{"formula": "face-centered cubic Pt(111)/wurtzite-derived Mg2PN3(100)", "xc": "r2SCAN+rVV10", "closest atomic contact across the interface [angstrom]": 2.23, "interfacial dipole shift [eV]": 3.19}